Compound	Symmetry	Method	ΔE_f [eV atom⁻¹]	lab value
Y3Zn3Ga2	Cmcm	r²SCAN	-0.57	-
MoNbGe	Pnma, #62	r²SCAN	-0.32	-
AuPt3Ba8	R-3m, #166	r2SCAN+rVV10	-0.63	-
FeLiNa4F8	Cmmm, #65	r2SCAN+U	-2.91	-
Mg2Ba2GeSi	P-6m2, #187	r²SCAN	-0.47	-
Pd4BaSi12	Im-3, #204	r²SCAN	-0.16	-
BiPb2NaSe4	P2/m, #10	r2SCAN+rVV10	-0.73	-
GaPt5Ti	P4/mmm, #123	r²SCAN	-0.80	-
ammineite (CuN2H6Cl2)	-	r2SCAN+U+rVV10	-0.59	CuN2H6Cl2 (phase not stated): formation enthalpy -491 kJ/mol (single crystal)
Al2Sr2Ge2P	C2/m, #12	r²SCAN	-0.65	-
W3RbCl9	P-3, #147	r2SCAN+U	-1.09	-
C8H16N2O6S	C2/c, #15	r2SCAN+rVV10	-0.56	-
TaRuPd2	P4/mmm	r²SCAN	-0.35	-
Ag4PtMg5	P4/mmm, #123	r²SCAN	-0.35	-
Ba3Ag4Ga4	Immm	r²SCAN	-0.31	-
AlRh2La2	Cmce, #64	r²SCAN	-0.83	-
InCd2Rb2Cl7	I4/mmm, #139	r2SCAN+rVV10	-1.65	-
AuBaGe	P2_13, #198	r²SCAN	-0.73	-
Hf6NiIr5	Immm	r²SCAN	-0.88	-
MnSrTl2Cl6	R-3, #148	r2SCAN+U+rVV10	-1.79	-
Sn2AuPd2	P-3m1, #164	r²SCAN	-0.37	-
NbCo2Se3	P2_1/m, #11	r2SCAN+rVV10	-0.54	-
Zn13Ca	Fm-3c, #226	r²SCAN	-0.19	formation enthalpy -0.178 eV/atom (D23)
Rh4Sr2Ge3Sb	P-4m2, #115	r²SCAN	-0.75	-
GaMn3Ti4	P4/mmm, #123	r²SCAN	-0.25	-
AgMgCa2	Amm2, #38	r²SCAN	-0.14	-
Pb2MgLi	P4/mmm, #123	r²SCAN	-0.21	-
Ga3FeMn2	Cmce, #64	r²SCAN	-0.19	-
UAu2Al2	P4/nmm	r²SCAN	-0.53	-
Li2Pd(OH)6	P-3	r2SCAN+rVV10	-1.23	-
Np3GaNa3S8	R-3m, #166	r²SCAN	-1.64	-
Ni5SiSe2	I4/mmm, #139	r2SCAN+rVV10	-0.42	-